Compound & Space group & System & Functional & Result \\
\hline
rhombohedral Ca$_{2}$AuO$_{2}$Cl & R$\bar{3}$m & Mössbauer hyperfine parameters of 197Au & DFT-r2SCAN & Au quadrupole splitting -4.78 mm/s; EFG V$_{zz}$ (Au) -45.1 ×10²¹ V/m²; EFG asymmetry parameter η at the Au site 0.00 \\
orthorhombic Ti-Ni-Ir compound Ti$_{2}$Ni$_{5}$Ir & Pbam & Mössbauer hyperfine parameters of 193Ir & DFT-r2SCAN & Ir quadrupole splitting -2.45 mm/s; EFG V$_{zz}$ (Ir) -15.6 ×10²¹ V/m²; EFG asymmetry parameter η at the Ir site 0.31 \\
orthorhombic V-Rh-Ir compound VRhIr$_{2}$ & Cmcm & Mössbauer hyperfine parameters of 193Ir & DFT-r2SCAN & Ir quadrupole splitting 1.33 mm/s; EFG V$_{zz}$ (Ir) 7.45 ×10²¹ V/m²; EFG asymmetry parameter η at the Ir site 1 \\
AuTi3N2 & P63/mmc & 197Au Mössbauer spectrum & DFT-r2SCAN & Au quadrupole splitting -3.51 mm/s; EFG V$_{zz}$ (Au) -33.1 ×10²¹ V/m²; EFG asymmetry parameter η at the Au site 0.00 \\
orthorhombic Ni-Ir compound Ni$_{2}$Ir & Cmcm & Mössbauer hyperfine parameters of 193Ir & DFT-r2SCAN & Ir quadrupole splitting 0.30 mm/s; EFG V$_{zz}$ (Ir) 1.71 ×10²¹ V/m²; EFG asymmetry parameter η at the Ir site 0.98 \\
orthorhombic Zr-Au-Zn compound Zr$_{2}$AuZn$_{3}$ & Fmmm & Mössbauer hyperfine parameters of 197Au & DFT-r2SCAN & Au quadrupole splitting 3.04 mm/s; EFG V$_{zz}$ (Au) 28.7 ×10²¹ V/m²; EFG asymmetry parameter η at the Au site 0.07 \\
monoclinic Cu-Au-Zn compound Cu$_{2}$Au$_{2}$Zn$_{7}$ & C2/m & Mössbauer hyperfine parameters of 197Au & DFT-r2SCAN & Au quadrupole splitting 1.37 mm/s; EFG V$_{zz}$ (Au) 12.8 ×10²¹ V/m²; EFG asymmetry parameter η at the Au site 0.12 \\
AgAuZn6 & P-6m2 & 197Au Mössbauer spectrum & DFT-r2SCAN & Au quadrupole splitting -0.36 mm/s; EFG V$_{zz}$ (Au) -3.36 ×10²¹ V/m²; EFG asymmetry parameter η at the Au site 0.00 \\
tetragonal cesium iridium bromide Cs$_{3}$IrBr$_{7}$ & P4/mbm & Mössbauer hyperfine parameters of 193Ir & r²SCAN+rVV10 & Ir quadrupole splitting -5.91 mm/s; EFG V$_{zz}$ (Ir) -38.3 ×10²¹ V/m²; EFG asymmetry parameter η at the Ir site 0.01 \\
AuSn4As3 & R3m & 197Au Mössbauer spectrum & r²SCAN+rVV10 & Au quadrupole splitting -2.58 mm/s; EFG V$_{zz}$ (Au) -24.3 ×10²¹ V/m²; EFG asymmetry parameter η at the Au site 0.00 \\
monoclinic Pt-Cu-Au compound Pt$_{3}$Cu$_{4}$Au$_{2}$ & C2/m & Mössbauer hyperfine parameters of 197Au & DFT-r2SCAN & Au quadrupole splitting 1.43 mm/s; EFG V$_{zz}$ (Au) 13.4 ×10²¹ V/m²; EFG asymmetry parameter η at the Au site 0.11 \\
triclinic IrSi$_{4}$P$_{4}$ & P1 & Mössbauer hyperfine parameters of 193Ir & DFT-r2SCAN & Ir quadrupole splitting -0.78 mm/s; EFG V$_{zz}$ (Ir) -4.73 ×10²¹ V/m²; EFG asymmetry parameter η at the Ir site 0.66 \\
tetragonal Hf-Co-Au compound Hf$_{4}$CoAu & P4/mmm & Mössbauer hyperfine parameters of 197Au & DFT-r2SCAN & Au quadrupole splitting -2.19 mm/s; EFG V$_{zz}$ (Au) -20.7 ×10²¹ V/m²; EFG asymmetry parameter η at the Au site 0.00 \\
orthorhombic Sc$_{2}$ZrNiAu$_{2}$Al$_{3}$ & Amm2 & Mössbauer hyperfine parameters of 197Au & DFT-r2SCAN & Au quadrupole splitting 1.43 mm/s; EFG V$_{zz}$ (Au) 11.7 ×10²¹ V/m²; EFG asymmetry parameter η at the Au site 0.99 \\
tetragonal Fe-Pd-Au compound Fe$_{4}$Pd$_{5}$Au & P4/mmm & Mössbauer hyperfine parameters of 197Au & DFT-r2SCAN & Au quadrupole splitting 0.57 mm/s; EFG V$_{zz}$ (Au) 5.36 ×10²¹ V/m²; EFG asymmetry parameter η at the Au site 0.00 \\
IrAsBr2 & P3m1 & 193Ir Mössbauer spectrum & r²SCAN+rVV10 & Ir quadrupole splitting -0.06 mm/s; EFG V$_{zz}$ (Ir) -0.40 ×10²¹ V/m²; EFG asymmetry parameter η at the Ir site 0.00 \\